{"formula": "La₅Ge₃", "sg": "No. 193", "xc": "r2SCAN", "volume per atom [Å3/atom]": 30.7}